First-principles data

When 1T-tungsten telluride (space group P-3m1) is calculated with rVV10, the B_0 is 39 GPa.

When BNaSe2 (space group Amm2) is calculated with DFT-PBE, the E_form is -0.41 eV atom⁻¹.

When ordered Ga0.2Al0.8As (space group Imm2) is calculated with DFT-PBE, the calculated E_gap is 1.37 eV.

We ran DFT-HSE06 on HfMo2TiO8 (space group P2/m) (+1.5% uniaxial strain along [001], other dimensions held) and found that its calculated E_gap is 0.00 eV.

We ran DFT-r2SCAN on 3C-gallium(III) phosphide (at the lattice parameters of AlP) and found that its low-frequency dielectric constant is 11.6. Measurements on unstrained GaP (zincblende, F-43m) find a static permittivity of 11 (300 K).

We ran RPBE on Al3C4Zr2 (space group P6_3/mmc) (under uniaxial strain of +2% in the [11-20] direction) and found that its mean density of states in a window of roughly ±0.4 eV centred on E_F is 0.115 states/eV per atom.

We ran DFT-HSE06 on a freestanding sheet of Bi2STe2 (ε = +3.6% along the shortest lattice translation, zero transverse strain) and found that its E_vac − E_CBM is 4.77 eV.

We ran DFT-PBEsol on a freestanding sheet of ordered NiSe0.5Te0.5 (uniaxial ε = +1.2% along the shortest lattice translation) and found that its avg. NN distance r_NN is 2.337 Å, its thickness between the outermost atoms is 3.414 Å, its shortest center-to-vertex distance in the Se coordination polyhedron is 2.287 Å, its d_max from Se to its first coordination shell is 2.336 Å and its resulting in-plane strain in the transverse direction is -0.466 %.

We ran MACE-MPA-0 (machine-learned potential) on Al4Au4BaZr (space group P4mm) (pressure: 4 GPa) and found that its volume is 19.9 Å^3/atom.

We ran PET-OMAD-S (machine-learned potential) on AlAs3GaIn (space group Pmn2_1) and found that its volume is 24.5 Å^3/atom.

When NbS4W (space group P-6m2) (-0.8% (0001) biaxial strain) is calculated with rev-vdW-DF2, the (0001) out-of-plane strain is 0.236 %.

When ordered Nb0.5Ta0.5Si2 (space group Amm2) is calculated with DFT-PBE, the mean density of states in a window of roughly ±0.2 eV centred on E_F is 0.414 states/eV per atom.